Computed values

Formula, Symmetry, System, Theory, Result
ZnGa₂S₂Te₂, P1, -, GGA-PBEsol, mean electron mass 0.15 electron masses
HfNiGe, F4̄3m, "(1 1 0) surface, 12.3-Å-thick slab", r²SCAN+rVV10, surface energy 2.64 J/m²
HfZr7Fe2Ni2As4, Cm, -, BEEF-vdW, density of states within about 0.4 eV of the Fermi level 0.805 states/eV per atom
HfTaNbWSi₂, Cm, -, GGA-PBEsol, density of states within about 0.4 eV of the Fermi level 0.633 states/eV per atom; shear modulus (Hill average) 110.5 GPa; Young's modulus (Hill average) 282.4 GPa; energy of mixing from HfTa2WSi2 and HfNb2WSi2 in the Fmm2 structure -1.119 meV/atom; Poisson's ratio (Hill average) 0.278; longitudinal speed of sound in a polycrystal 5.470 km/s